{"compound": "methylated a-SiO2 slab modeling SiOCH, bearing 2.8 Si-CH3 groups and 1.4 OH groups per nm²", "system": "reaction O-H* + Ru(EtCp)(NC4H4) → O-Ru(EtCp)* + pyrrole (Ru(EtCp)(NC4H4) = (ethylcyclopentadienyl)(pyrrolyl)ruthenium), A = 1.45 nm² per cell", "method": "r2SCAN+rVV10", "remark": "one patch of a glass that a learned potential made; the slab may have a lower form", "length of the new Ru-O bond in the product [Å]": 1.93}